DFT results

interfacial N dangling bond backed by three Ga, with F added, in SiO2 on the polar faces of GaN, depth 1.1 Å in the GaN, N-polar (000-1) face against SiO2, interface 2
functional: HSE06 hybrid DFT
remark: one site in one model; the site was built around H, so may be tight; a lower structure may be missing; the passivant doesn't stay bonded at the defect; the defect moves or rebonds away from this site; not checked against measurements
binding energy (bound if positive) versus interstitial F at a depth of 4.9 Å in GaN, Fermi energy at the CBM of GaN: 0.38 eV